1. monoclinic Y₂PdZn (P2₁/m): r²SCAN shortest Pd–Zn distance 2.84 Å, shortest Y–Pd distance 2.87 Å
2. Hf6VIr5 (Cmmm): r²SCAN shortest Hf–Ir distance 2.81 Å, shortest Hf–V distance 2.81 Å
3. tetragonal Ca₅Au₂Bi (I4/mcm): r²SCAN Au–Au nearest-neighbor distance 2.89 Å, shortest Ca–Au distance 3.06 Å, shortest Ca–Bi distance 3.41 Å
4. monoclinic Rb₃GdF₆ (C2): r²SCAN shortest Gd–F distance 2.22 Å, shortest Rb–F distance 2.71 Å
5. tetragonal Fe₃RuAl₄ (P4/mmm): r²SCAN shortest Fe–Al distance 2.50 Å, shortest Ru–Al distance 2.56 Å
6. C14H12CuN2O8S2 (P-1): r2SCAN+rVV10 shortest Cu–O distance 1.94 Å
7. SrGaBrCl2 (P21/m): r2SCAN+rVV10 shortest Ga–Cl distance 2.74 Å, shortest Sr–Cl distance 2.92 Å, shortest Sr–Br distance 3.09 Å
8. cubic Ba₄CrSn₃O₁₂ (Im3̄m): r2SCAN+U shortest Cr–O distance 1.97 Å, shortest Sn–O distance 2.04 Å, shortest Ba–O distance 2.89 Å
9. orthorhombic Hf₃CSb (Cmcm): r²SCAN shortest Hf–C distance 2.28 Å, shortest Hf–Sb distance 2.89 Å
10. tetragonal AgGa₃Cr₈Se₁₆ (P4̄m2): r²SCAN shortest Ga–Se distance 2.45 Å, shortest Cr–Se distance 2.50 Å, shortest Ag–Se distance 2.58 Å
11. Fe3Ni12Ga (P4/mmm): r²SCAN shortest Fe–Ni distance 2.46 Å, Ni–Ni nearest-neighbor distance 2.47 Å, shortest Ni–Ga distance 2.49 Å
12. NpO2(IO3) (Pna21): r²SCAN shortest I–O distance 1.80 Å, shortest Np–O distance 1.83 Å
13. orthorhombic BaGeSe₂ (Pmc2₁): r2SCAN+rVV10 shortest Ge–Se distance 2.40 Å, shortest Ba–Se distance 3.22 Å
14. CsIn2Sn2Cl7 (Imm2): r2SCAN+rVV10 shortest Sn–Cl distance 2.54 Å, shortest In–Cl distance 2.82 Å, shortest Cs–Cl distance 3.54 Å
15. ScFe2CP (Cmcm): r²SCAN shortest Fe–C distance 1.79 Å, shortest Fe–P distance 2.27 Å, shortest Sc–C distance 2.41 Å
16. tetragonal AcRu₂Si₂ (I4/mmm): r²SCAN shortest Ru–Si distance 2.38 Å, shortest Ac–Ru distance 3.37 Å
17. cubic AlMoF₆ (Fm3̄m): r2SCAN+U shortest Al–F distance 1.80 Å, shortest Mo–F distance 2.06 Å
18. monoclinic Ba₂Ag₃Zn₂ (C2/m): r²SCAN shortest Ag–Zn distance 2.70 Å, Ag–Ag nearest-neighbor distance 2.79 Å, shortest Ba–Zn distance 3.37 Å
19. triclinic RbSbH₂Cl₈ (P1̄): r2SCAN+rVV10 shortest H–Cl distance 1.30 Å, shortest Sb–Cl distance 2.38 Å, shortest Rb–Cl distance 3.24 Å
20. tetragonal TiV₂Pt₉ (P4/mmm): r²SCAN shortest V–Pt distance 2.75 Å, Pt–Pt nearest-neighbor distance 2.76 Å, shortest Ti–Pt distance 2.76 Å
21. orthorhombic MoCrB (Pmma): r²SCAN B–B nearest-neighbor distance 1.93 Å, shortest Cr–B distance 2.14 Å, shortest Mo–B distance 2.34 Å
22. monoclinic Ba₆P₂TeBr₃ (C2/m): r2SCAN+rVV10 shortest Ba–P distance 3.13 Å, shortest Ba–Br distance 3.34 Å, shortest Ba–Te distance 3.37 Å
23. rhombohedral Li₃PtRh₃O₈ (R3̄m): r²SCAN shortest Pt–O distance 2.02 Å, shortest Rh–O distance 2.06 Å, shortest Li–O distance 2.18 Å
24. rhombohedral Cs₃Sm₃NpS₈ (R3̄m): r2SCAN+rVV10 shortest Np–S distance 2.72 Å, shortest Sm–S distance 2.80 Å, shortest Cs–S distance 3.49 Å
25. orthorhombic Sr₄Ga₃Sn (Pmm2): r²SCAN Ga–Ga nearest-neighbor distance 2.60 Å, shortest Ga–Sn distance 2.80 Å, shortest Sr–Ga distance 3.34 Å, shortest Sr–Sn distance 3.41 Å
26. triclinic RbNpH₂Cl₈ (P1̄): r2SCAN+rVV10 shortest H–Cl distance 1.30 Å, shortest Np–Cl distance 2.50 Å, shortest Rb–Cl distance 3.24 Å
27. FeCo7 (Immm): r²SCAN Co–Co nearest-neighbor distance 2.41 Å, shortest Fe–Co distance 2.43 Å
28. monoclinic Mg₄Sc₃Si₈O₂₄ (P2): r²SCAN shortest Si–O distance 1.58 Å, shortest Sc–O distance 1.98 Å, shortest Mg–O distance 2.00 Å
29. monoclinic AuInZrTe₃ (P2₁/m): r2SCAN+rVV10 shortest Au–Te distance 2.72 Å, shortest Zr–Te distance 2.85 Å, shortest In–Te distance 3.27 Å
30. monoclinic Y₂MgMnO₆ (C2/m): r2SCAN+U shortest Mn–O distance 1.88 Å, shortest Mg–O distance 2.00 Å, shortest Y–O distance 2.22 Å
31. Zr4NiGa (I422): r²SCAN shortest Ni–Ga distance 2.57 Å, shortest Zr–Ni distance 2.84 Å
32. tetragonal LaEu₄O₅ (I4/mmm): r²SCAN shortest Eu–O distance 2.49 Å, shortest La–O distance 2.53 Å